DFT results

CuGePTe (space group R3m) was studied in WC, where its D(E) averaged from about 0.2 eV below to about 0.2 eV above EF equals 0.328 states/eV per atom and its avg. Fermi velocity vF equals 4.395 10⁵ m/s.

Mo2NbSi6 (space group C222, No. 21) was studied in LDA, where its D(E) averaged from about 0.2 eV below to about 0.2 eV above EF equals 0.277 states/eV per atom.

Within AM05, L11 PdPt is found to have a D(E) averaged from about 0.2 eV below to about 0.2 eV above EF of 1.951 states/eV per atom and an avg. Fermi velocity vF of 3.418 10⁵ m/s.

ordered Zr0.5Ti0.5Te2 (space group P2/m, No. 10) (-2% [001] uniaxial strain) was studied in r²SCAN+D3(BJ) (remark: doubtful), where its D(E) averaged from about 0.2 eV below to about 0.2 eV above EF equals 0.302 states/eV per atom.

Within PBEsol, AlCuCaBa (space group R3m, No. 160) is found to have a D(E) averaged from about 0.2 eV below to about 0.2 eV above EF of 0.847 states/eV per atom, an avg. Fermi velocity vF of 3.101 10⁵ m/s, a shear modulus (VRH average) of 7.63 GPa, a Hill-averaged Young's modulus of 20.22 GPa, a c11 of 38.87 GPa and a c12 of 15.11 GPa.

Within r²SCAN+rVV10, ditantalum silicide (space group I4/mcm, No. 140) (ε_biax = +3% in the (001) plane, all other strains zero) is found to have a D(E) averaged from about 0.2 eV below to about 0.2 eV above EF of 0.499 states/eV per atom.

Within HSE12+SOC, NbPt2Se3Te3 (space group P3m1) is found to have a D(E) averaged from about 0.2 eV below to about 0.2 eV above EF of 0.244 states/eV per atom.

Within WC, Al5Ta3 (space group Cmmm, No. 65) is found to have a D(E) averaged from about 0.2 eV below to about 0.2 eV above EF of 0.493 states/eV per atom.

Within r2SCAN, MgHf3N4 (space group Pm-3m) (+1.2% shear strain between [001] and [110]) is found to have a D(E) averaged from about 0.2 eV below to about 0.2 eV above EF of 0.143 states/eV per atom, a strain energy Es of 0.885 meV/atom and a tangential stress of 2.115 GPa.

ordered Ba0.5Sr1.5Zn (space group P4mm, No. 99) (+1% [001] uniaxial strain) was studied in PBEsol, where its D(E) averaged from about 0.2 eV below to about 0.2 eV above EF equals 0.814 states/eV per atom, its strain energy Es equals 0.378 meV/atom and its stress along the uniaxial loading direction (positive for tension) equals 0.305 GPa.

Cu2Hf3 (space group I4/mmm, No. 139) (under an applied pressure of 4 GPa) was studied in PBEsol+SOC, where its D(E) averaged from about 0.2 eV below to about 0.2 eV above EF equals 0.742 states/eV per atom.

Within PBEsol+SOC, AgIr2Mg3 (space group P4/mmm, No. 123) is found to have a D(E) averaged from about 0.2 eV below to about 0.2 eV above EF of 0.419 states/eV per atom.